yttrium titanium tantalate (YTiTaO6) (P3, No. 143) by r2SCANh -> total (electronic + ionic) dielectric constant 30.2 [experimental value: YTiTaO6 (Pbcn): static permittivity 22.1 (ceramic, at microwave frequency)]
Zn3Si2P4Te (C2, No. 5) by r2SCANh -> total (electronic + ionic) dielectric constant 11.0
CuBe4O5 (P42/mmc, No. 131) by r2SCAN+U, with HSE06's ε∞ -> total (electronic + ionic) dielectric constant 7.2
TlYO3 (P63cm, No. 185) by DFT-r2SCAN -> total (electronic + ionic) dielectric constant 14.5
tungsten(VI) oxide (WO3) (P212121, No. 19) by DFT-r2SCAN -> total (electronic + ionic) dielectric constant 55.4 [experimental value: WO3 (P21/c): static permittivity 300]
AlBN2 (I-42d) by DFT-r2SCAN -> total (electronic + ionic) dielectric constant 9.1
stishovite (silica) by DFT-HSE06 -> total (electronic + ionic) dielectric constant 10.5 [experimental value: SiO2 (amorphous, vitreous silica): static permittivity 3.75]
aluminum oxide (Al2O3) (Cm, No. 8) by DFT-r2SCAN -> total (electronic + ionic) dielectric constant 7.3 [experimental value: Al2O3 (R-3c): static permittivity 9.7 (96% alumina ceramic)]